Simulation summary

Si–Ge bond cleavage in Si(GeH₃)(OH)F-GeH₃ (a cluster model of SiGe) by HF in aqueous solution, 3 further explicit waters, etchant at 1 mol/L, associative path; B3LYP-D4/C-PCM (remark: this method missed its lab check; ωB97M-V's barriers for Ge and SiGe are far above those from measured etch rates); Gibbs free energy increase at 25 °C between the two points that define the ωB97M-V barrier: 74.5 kJ mol⁻¹
the gas-phase abstraction Ru(acac)3 + CH3 → Ru(CH3C(O)CHC(CH2)O)(acac)2 + CH4, acac: acetylacetonate; ωB97X-D3(BJ); activation entropy ΔS‡ at 298 K and 1 bar (triplet pathway, relative to isolated reactants): -146.6 J/(mol K); ΔE_ZPE (triplet TS minus separated reactants): -1.7 kJ mol⁻¹
SiH₂I₂(ads) → SiH₂I(ads) + I(ads) on tetragonal WSi₂(112) (Si termination, I precoverage 5.6 nm⁻²), 1.24 nm² cell; rev-vdW-DF2 (remark: this method missed its lab check on clean surfaces' barriers; the layer has a lower arrangement that the search missed; the surface itself rearranges; the layer rearranges into a higher form than its reference, and a lower one may exist; may include a further rebuilding of the surface); transition-state energy relative to the gas-phase reactant: 1.20 eV; ETS(covered) − ETS(clean), both relative to the gas phase: 1.67 eV
one Se atom on free-standing graphene with a trivacancy; rev-vdW-DF2 on r²SCAN+rVV10 geometries (remark: barely checked against measurements); energy required to remove the atom from its most stable site to the free-atom state: 5.19 eV
wurtzite GaN co-doped with Sr (25% of cation sites) and Si (25% of cation sites), stress-free, one quasi-random Ga24Sr12Si12N48 cell, single domain; PBEsol (remark: the same calculation in r2SCAN+rVV10 missed its lab check); piezoelectric strain constant d31: -2.0 pm/V; piezoelectric strain constant d15: -3.6 pm/V
vitreous Hf₂Si₂O₅N₂, reaction Si-O + H2 → Si-H + H-O of one molecule with one Si-O bond, at one 1.64 Å bond picked for a low transition state, with the attacked Si bonded to 3 O and 1 N, and the leaving O to 1 Si and 2 Hf at angles of 90° and 138° to the bond; transition-state theory on r²SCAN+rVV10 (remark: not checked against measurements; a learned potential made the glass; other bonds change too; the attacked bond doesn't fully break; no tunnelling or back reaction); pre-exponential factor including the ZPE term at 25 °C (log10 of the value in s⁻¹): 12.2; pre-exponential factor including the ZPE term at 400 °C (log10 of the value in s⁻¹): 11.6; pre-exponential factor including the ZPE term at 900 °C (log10 of the value in s⁻¹): 11.3
a-GaZnO (Ga:Zn = 1:2), O atom (bonded to 2 Ga and 1 Zn; 3.58 Å from the defect) at interstitial H (charge -1; as a hydroxyl; nearest metals Zn at 2.4 Å, Zn at 2.5 Å, Zn at 2.6 Å, Zn at 2.6 Å and Ga at 3.2 Å); LAK on r²SCAN geometries (remark: such values missed their lab check; a learned potential made the glass; metals trap two of the electrons, and in HSE06 such forms are almost never as stable as charge +1; includes a lasting rearrangement of the glass); C_Q(¹⁷O): 4.24 MHz
otherwise H-terminated Si(001)-2×1, band of the rock of SnH3 bonded to Ge (2 modes per cell) at the reacting site after the step SnH4(g) → SnH3* + H* (at the two atoms of one dimer (bare Ge and bare Ge)), 2.4 nm² cell; rev-vdW-DF2 (remark: not checked against measurements; the product may have lower forms); out-of-plane IR intensity per cell: 2.3 km/mol
rearranged form of bare β-Si3N4(0001), one impact of a neutral 5 eV H atom, incident along the normal, aimed at a point 0.1 Å from the highest Si atom, on a line that passes 0.10 Å from Si 0.6 Å below the top and 1.66 Å from N at the top, slab at 0 K, depths below the host's highest atom, negative above it; r²SCAN molecular dynamics (remark: one trajectory, not a mean); depth of the impinging particle after 12.2 fs of simulation time: -1.49 Å; depth of the impinging particle after 14.3 fs of simulation time: -2.10 Å
regular Si atom (as a self-trapping site) near the interface of SiO2 on Si(110), 4.0 Å into the amorphous SiO2 from interface 2, at a site bonded to 4 O, Fermi level at the VBM of Si; HSE06 (remark: one site in one model; not checked against measurements); formation energy relative to the as-built neutral site at charge 0: 0.00 eV
a-GaZnO (Ga:Zn = 1:1), O atom (bonded to 2 Ga and 2 Zn; to 2 Ga and 1 Zn without the defect; 2.58 Å from the defect) at interstitial H (charge -1; as H on metal; nearest metals Zn at 1.6 Å, Zn at 2.2 Å, Zn at 2.4 Å, Zn at 2.8 Å and Ga at 2.8 Å); HSE06 on r²SCAN geometries (remark: such values missed their lab check; a learned potential made the glass; usually not the lowest form at this charge; includes a lasting rearrangement of the glass); C_Q(¹⁷O): -4.81 MHz
Al₃Ni₂ [P-3m1], fluorine interstitial, most stable site, F next to 2 Al, host Ni displaced off the lattice sites, F taken from HF with release of H2; r²SCAN (remark: not checked against measurements); solution energy without ZPE correction: 0.23 eV; ZPE-corrected solution energy: 0.17 eV
CH₂* → CH* + H* on Co/Si-terminated CoSi₂(110); rev-vdW-DF2 (remark: a much lower path may exist); carbon-hydrogen distance in the activated complex (bond being broken): 1.68 Å; imaginary frequency of the transition state (magnitude, rigid slab): 640 cm⁻¹; q_ads(TS), net Bader charge: -1.38 e; ΔZPE‡ (forward): -0.14 eV
GaN(0001) (initially 0.75 ML NH₂ + 0.25 ML NH₃ filling the Ga top sites) with 5.7 Br atoms per nm² in place of NH₂, 1.05 nm² cell; r²SCAN+rVV10 (remark: a rebuilt layer, which a real surface needn't reach; from a provisional projection; the polar slab has an unscreened field); mean ICOHP of the intact Ga–N back bonds before modification, for surface Ga bonded to 1 Br of the added atoms: -5.69 eV; ⟨ICOHP⟩ of intact Ga–N backbonds, after modification, surface Ga with 1 added Br: -5.70 eV
[Co(NO₃)₃(H₂O)₃]⁻ dissolved in water, octahedral, quartet, ligand bound by 3 O; ligand, in any protonation state: nitrate; ωB97M-V/SMD//B3LYP-D4 with 12 explicit outer waters; summed IAO partial charge of the outer waters: -0.03 e
solid Bi(C10H21O)3 (C10H21O has SMILES CC(C)C([O-])(C(C)C)C(C)C), molecular crystal, space group P21/c, 4 formula units per primitive cell; r²SCAN-D4//rev-vdW-DF2 (remark: the same calculation in rev-vdW-DF2 missed its lab check on differences between like compounds); sublimation energy at 0 K without ZPE: 145.9 kJ mol⁻¹; approximate solid-to-gas enthalpy change at 298 K (static energy change − 2RT): 140.9 kJ mol⁻¹; DFT-D4 dispersion term in the electronic sublimation energy: 107.0 kJ mol⁻¹
Aurivillius-phase Bi₂O₉SrTa₂ [Cmc2₁], erbium-on-tantalum substitution; DD-RSH-CAM (remark: a further charge may be stable); highest stable charge state: 0.00 e; lowest stable charge state q: -2 e
intermediate in the aqueous cleavage of the Si-O bond of Si(CH3)(OH)2-OSi(OH)3 (a cluster model of a low-k organosilicate) by F⁻ with NH4⁺, 3 further explicit waters, etchant at 1 mol/L, its parts already together, associative path; at this point: adduct; ωB97M-V/SMD//B3LYP-D4; Si-O Wiberg bond order (bond to the leaving group): 0.55; IAO atomic charge at the Si centre: 1.82 e; q_IAO(leaving O): -1.03 e; Wiberg index of the Si–F bond just formed: 0.44
Si dangling bond backed by two Si and one Ge near the interface of the HfO₂/SiO₂ stack on Si₀.₇₅Ge₀.₂₅(001) strained to Si, 0.4 Å into the Si0.75Ge0.25 from interface 1, the upper (001) face of Si0.75Ge0.25 against SiO2, total charge 0, reaction: Si-H + H′2 → Si-H′ + HH′; RPBE (remark: one path at one site in one model; the same calculation in HSE06 missed its lab check); relative energy of the initial configuration (zero: neutral passivated defect alone + gaseous H₂): 0.00 eV; final-state energy EFS measured from the neutral passivated site and gas-phase H₂ at infinite separation: 0.34 eV
tetragonal O₃SrTi, aluminum-on-titanium substitution next to an oxygen-site vacancy, charge +2, spin 1/2, on the O site with 4 Sr and 2 Ti at a mean 2.49 Å, about C1 symmetry, nucleus: O with 1 Al at 1.85 Å, 1 Ti at 1.93 Å and 3 Sr at 2.74 to 2.85 Å, 2.64 Å from the atom with the most spin, mean of 2 alike; DD-PBE0 on HSE06 geometries (remark: some of the distortion may be the host's own); isotropic part of the ¹⁷O hyperfine tensor: -0.90 MHz; axial component of the ¹⁷O hyperfine tensor, (A∥ − A_iso)/2: -3.00 MHz; quadrupolar coupling constant χ of oxygen-17: -1.54 MHz; integrated spin magnetization in the atom's Voronoi volume: 0.015 electrons
Al(N(CH₃)₂)3F on an Al-terminated D0₂₃-ZrAl₃(110) slab; rev-vdW-DF2; Bader charge on the adsorbate (net): -1.17 e; adsorption-induced work function shift Δφ for a surface area of 2.45 nm² per adsorbate: -0.36 eV; highest harmonic wavenumber of the adsorbate: 3063 cm⁻¹
gas-phase dissociative ionization e⁻ + LaCl2(OtBu) → LaCl2⁺ + OtBu + 2 e⁻; CCSD(T)//ωB97X-D3(BJ) (remark: not checked against measurements); reaction threshold energy from thermochemistry at 0 K: 11.16 eV
cubic In₂O₃, nitrogen-on-oxygen substitution next to the hydrogen interstitial, net spin 1 μB at charge +1 and 0 μB at charge 0, in a metastable form at charge +1; DD-r²SCAN (remark: one charge is never the lowest (negative U); such values missed their lab check); vertical emission energy for radiative electron capture at charge state +1: 1.13 eV; vertical absorption energy for exciting an electron from the defect at charge 0 to the conduction band: 3.05 eV
gaseous GeCl3(NMe2), name: trichloro(dimethylamino)germane; binary-encounter-Bethe (BEB) theory on G0W0 levels//ωB97X-D3(BJ) (remark: not checked against measurements); total electron impact ionisation cross-section at 70 eV: 21.2 Å²; total electron impact ionisation cross-section at 100 eV: 20.4 Å²; total electron impact ionisation cross-section at 200 eV: 15.8 Å²; total electron impact ionisation cross-section at 500 eV: 9.09 Å²; total electron impact ionisation cross-section at 1000 eV: 5.46 Å²
W(110), with half a layer of O in threefold hollows (2×1), reaction InMe3 → InMe2* + Me* (dissociative adsorption), 1.13 nm² cell; rev-vdW-DF2//r²SCAN+rVV10 (remark: r2SCAN+rVV10 missed its lab check on barriers; a barrierless path may exist); activation energy from the adsorbed state: 0.03 eV; transition-state energy relative to the separated reactants: -0.63 eV; reverse barrier: 0.92 eV; overall kinetic barrier (largest cumulative energy climb between any state and a later one): 0.03 eV
interstitial H in a-InGaZnO₄ at a reduced density of 4.75 g/cm³, 168-atom sample no. 7; DD-PBE0 + transition-state theory with r²SCAN prefactors (remark: a learned potential made the glass; the activation energy is too high, to judge by measurements); Ea of defect diffusion in charge state +1, 100–400 °C: 1.33 eV; log10 D0 (cm²/s), q = +1, 100–400 °C: -1.9
(Sr, Mo):ZrO₂, antipolar orthorhombic Pbca, Sr/(all cations) = 6.25%, Mo/(all cations) = 6.25%, stress-free, one quasi-random Zr28Sr2Mo2O64 cell; LDA (remark: not checked against measurements); smallest of the three pseudocubic lattice parameters: 5.013 Å; median of the three pseudocubic lattice parameters: 5.057 Å; longest edge of the pseudocubic cell: 5.215 Å
zinc blende GaN with Ca on 12.5% of the cation sites and Sn on 12.5% of the cation sites, stress-free, one quasi-random Ga36Ca6Sn6N48 cell; r²SCAN+rVV10 (remark: not checked against measurements); lattice constant a: 4.634 Å
RuSi [Pm-3m], in shear on (110) along [1-11], other stresses relaxed; PBEsol; Cauchy shear stress at 1.4% shear strain: 1.80 GPa; Cauchy shear stress at 3.5% shear strain: 4.69 GPa; Cauchy shear stress at 7% shear strain: 9.61 GPa; Cauchy shear stress at 10.5% shear strain: 13.9 GPa
AlH(CH₃)₂_ad → AlH(CH₃)_ad + CH₃_ad on Cl-precovered Al₃Ti(110) (Al-term., 10.0 Cl_ad/nm²), 1.4 nm² cell; harmonic transition-state theory on optB88-vdW//rev-vdW-DF2 (remark: the same calculation in rev-vdW-DF2 missed its lab check on clean surfaces' barriers; the surface itself rearranges; an adsorbed state may be short-lived; the layer has a lower arrangement that the search missed; may include a further rebuilding of the surface; only an estimate, as no saddle converged); log10 k_fwd (s⁻¹) at 200 °C: -0.9; log10 k_fwd (s⁻¹) at 300 °C: 1.2; log10 k_fwd (s⁻¹) at 400 °C: 2.6
Cl-covered Ge(110), neutral Se atom on Ge's site, 1.36 nm² cell; RPBE//r²SCAN+rVV10 (remark: r2SCAN+rVV10 missed its lab check; includes the strain of a crowded layer); E_seg (layer 6 → top layer), negative if favorable: -1.01 eV; segregation energy from the sixth to the fourth atomic layer, negative if favourable: -0.17 eV; segregation energy from layer 6 to the outermost layer, with the receiving site's Cl lost to the gas phase as ½ Cl₂ (negative values favour segregation): -0.89 eV
AlN in the flat-layer P6_3/mmc-type hexagonal structure (planarity imposed), with Ca on 25% and Ge on 25% of cation sites, stress-free, one quasi-random Al24Ca12Ge12N48 cell; LDA (remark: not checked against measurements); relative energy (wurtzite phase = 0): 245.2 meV per formula unit